Computed values

With r²SCAN+rVV10, we obtain for IrAsSe4 (P2/m) (NM calculation) a crystal density of 7.33 g/cc, a cohesion energy of 3.85 eV atom⁻¹ and a N(EF) of 0.089 per eV per atom.
Calculations on Sn3Au2Mn (C222_1) with r2SCAN yield a crystal density of 9.93 g/cc, an energy relative to the most stable decomposition products of 87 meV/atom, a cohesion energy of 3.40 eV atom⁻¹ and a N(EF) of 0.42 per eV per atom.
Calculations on Sc2W3N6 (P63/mmc) with r2SCAN yield a crystal density of 9.94 g/cc, a cohesion energy of 6.43 eV atom⁻¹ and a N(EF) of 0.176 per eV per atom.
Calculations on Fe3Tl2CsO6 (P321) with r²SCAN+rVV10 yield a crystal density of 6.73 g/cc, an energy relative to the most stable decomposition products of 23 meV/atom and a cohesion energy of 4.62 eV atom⁻¹.